Simulation summary

Crystal  Symmetry  System  Theory  Result  lab value
TaB2Se4  P3m1  -  r2SCAN  ρ 6.27 g cm⁻³; atomisation energy per atom 4.85 eV/atom; total DOS at the Fermi energy 0.19 per eV per atom  -
AuRhY2  Fm-3m, No. 225  -  PBE  ρ 9.08 g cm⁻³; energy relative to competing phases 42 meV atom⁻¹; atomisation energy per atom 5.11 eV/atom; total DOS at the Fermi energy 0.58 per eV per atom  -
Ti2O6Te  P31m, No. 157  -  r2SCAN  ρ 4.66 g cm⁻³; energy relative to competing phases 53 meV atom⁻¹; atomisation energy per atom 5.71 eV/atom  -
AlP3  Im-3, No. 204  -  r2SCAN  ρ 2.74 g cm⁻³; energy relative to competing phases 143 meV atom⁻¹; atomisation energy per atom 3.67 eV/atom; total DOS at the Fermi energy 0.23 per eV per atom  -
Nb4C2SCl2  R3m, No. 160  -  r2SCAN+rVV10  ρ 5.97 g cm⁻³; energy relative to competing phases 3 meV atom⁻¹; atomisation energy per atom 6.48 eV/atom; total DOS at the Fermi energy 0.43 per eV per atom  -
AlSbI5  C2, No. 5  no spin  r2SCAN+D4  ρ 4.12 g cm⁻³  -
RbLiPb2Te3  P-6m2  -  r2SCAN+rVV10  ρ 6.11 g cm⁻³; energy relative to competing phases 26 meV atom⁻¹; atomisation energy per atom 3.10 eV/atom  -
ZrSc2O5  P-1, No. 2  -  r2SCAN  ρ 4.63 g cm⁻³; energy relative to competing phases 24 meV atom⁻¹; atomisation energy per atom 7.28 eV/atom  -
phenacite (Be2SiO4)  -  -  r2SCAN  ρ 2.97 g cm⁻³; energy relative to competing phases -15 meV atom⁻¹; atomisation energy per atom 6.39 eV/atom  density = 2.95 g/cm³ (phenakite, from specific gravity)
TiSnO3  P-31m  -  r2SCAN  ρ 3.25 g cm⁻³; energy relative to competing phases 19 meV atom⁻¹; atomisation energy per atom 5.83 eV/atom  -
GaBF4  I-42m  -  r2SCAN+rVV10  ρ 2.92 g cm⁻³; energy relative to competing phases 40 meV atom⁻¹; atomisation energy per atom 4.77 eV/atom  -
InScBi2O6  R3, No. 146  -  r2SCAN  ρ 7.91 g cm⁻³; energy relative to competing phases 31 meV atom⁻¹; atomisation energy per atom 4.84 eV/atom  -